First-principles data

The reaction Si-O + H2 → Si-H + H-O of one molecule with one Si-O bond in amorphous-phase MgSiO3 (at one 1.68 Å bond picked as typical, with the attacked Si bonded to 4 O, and the leaving O to 2 Si and 1 Mg at angles of 90° and 154° to the bond) was studied in r²SCAN+rVV10 (remark: this method missed its lab check on reaction energies; a learned potential made the glass; other bonds change too; the search is unsure in glasses with a metal), where its Gibbs energy of reaction Δ_rG (25 °C, all partial pressures 1 bar) equals 2.18 eV, its Gibbs energy of reaction Δ_rG (400 °C, all partial pressures 1 bar) equals 2.68 eV and its Gibbs energy of reaction Δ_rG (900 °C, all partial pressures 1 bar) equals 3.36 eV.
Within r²SCAN+rVV10, the ligand transfer F* + Al(CH3)3 → CH3* + AlF(CH3)2, which hands CH3 to a top Hf atom (originally bonded to 5 F and 1 O) on a-HfO2 with 6.7 F/nm² (1.19 nm² cell) (remark: not checked against measurements; one patch of a glass that a learned potential made; the surface is metastable, as it has a lower form) is found to have an energy of the most strongly bound state found relative to the separated reactants of -2.22 eV and a reaction energy from the most stable bound state found to the separated products of 2.39 eV.
An N atom (bonded to 1 H at 1.02 Å, 1 Si at 1.71 Å and 1 Ga at 1.89 Å; 3.9 Å from the defect's centre; 1.2 Å into the amorphous Si3N4 from the interface at the metal face (0001) of Al0.25Ga0.75N) at interstitial H (charge -1; 0.9 Å into the amorphous Si3N4 from the interface at the metal face (0001) of Al0.25Ga0.75N) in a stack of Si3N4 on the polar faces of Al0.25Ga0.75N was studied in PBEsol ΔSCF on HSE06 geometries (remark: atoms' shifts narrowly missed their lab check; one small model of the interface; a bond of the stack has broken), where its ΔE_B(N 1s) relative to the same atom in the defect-free system equals -2.71 eV, its initial-state term of ΔE_B(N 1s) relative to the same atom in the defect-free model equals -2.98 eV and its final-state (screening) contribution to the N 1s binding energy shift relative to the same atom in the defect-free structure equals 0.27 eV.
Si on Ga's site next to a vacancy of Ga in zinc-blende GaAs (F-43m) (charge 0, spin 1, about C1 symmetry, nucleus: Si with 4 As at 2.36 to 2.40 Å, part of the defect, 6.11 Å from the atom with the most spin) was studied in DD-PBE0 on HSE06 geometries (remark: the ground state is unsure; the isotropic part lacks core polarization), where its isotropic HFCC of ²⁹Si equals -0.96 MHz and its b(²⁹Si) (A∥ = a + 2b) equals -0.58 MHz.
Within r²SCAN+rVV10, a gain peak (mostly the C-H stretch of CH3 bonded to C) in the infrared difference spectrum (after less before, reacting groups only, field normal to the surface, 20 cm-1 line width) of the step ZnEt2 → ZnEt* + Et* on bare Mo(110) surface (1.1 nm² cell) (remark: not checked against measurements; the product may have lower forms) is found to have an IR band strength gained per cell, quoted for a single line with the same peak height of 6.3 km/mol.
A Si atom (bonded to 4 O at 1.60 to 1.74 Å; 2.9 Å from the defect's centre; 0.3 Å into the amorphous SiO2 from the interface) at an O vacancy (charge 0; 1.3 Å into the amorphous SiO2 from the interface) in a stack of a-SiO2 on (-201)-oriented β-Ga2O3 was studied in HSE06 ΔSCF (remark: atoms' shifts narrowly missed their lab check; one small model of the interface; the frozen core made Si's shifts 12% too large in test molecules), where its ΔE_B(Si 2p) relative to the same atom in the defect-free system equals 0.18 eV.
Within LAK on r²SCAN geometries, an O atom (bonded to 3 In and 1 Zn; 2.70 Å from the defect) at an O vacancy with one H 2.5 Å away (charge -1; as H on metal; the missing O was bonded to 4 In; the metals nearest to the vacant site are In at 1.9 Å, In at 2.0 Å, In at 2.5 Å, In at 2.7 Å and Ga at 3.6 Å) in low-density a-InGaZnO4 (ρ = 5.53 g/cm³) (remark: such values missed their lab check; a learned potential made the glass; metals trap two of the electrons, and in HSE06 such forms are almost never as stable as charge +1; includes a lasting rearrangement of the glass) is found to have a C_Q(¹⁷O) of 0.67 MHz.
Mn(i) diffusion in Zr (zirconium) (#194) was studied in PBEsol on r²SCAN geometries (remark: the same calculation in r2SCAN missed its lab check), where its energy of the highest transition state relative to the substitutional impurity equals 0.66 eV.